P21/c Hf0.5Zr0.5O2 with 6.25% of the cations replaced by Eu, charge-balanced by O vacancies at 1.56% site concentration, fully relaxed, single Hf15Zr15Eu2O63 SQS by r²SCAN+rVV10 → effective coordination number around Eu 6.8, average bond length lav of Eu 2.306 Å, effective coordination number around Hf 6.6, average bond length lav of Hf 2.127 Å, effective coordination number around Zr 6.6, average bond length lav of Zr 2.136 Å
polar Pca2₁ Hf0.5Zr0.5O2 containing Eu on 18.8% of cation sites together with compensating O-site vacancies on 4.69% of O sites, fully relaxed, single Hf13Zr13Eu6O61 SQS by r²SCAN+rVV10 (remark: the polar phase is strongly distorted; a more distorted form of the stress-free polar phase is lower) → effective coordination number around Eu 6.7, average bond length lav of Eu 2.327 Å, effective coordination number around Hf 6.5, average bond length lav of Hf 2.124 Å, effective coordination number around Zr 6.3, average bond length lav of Zr 2.136 Å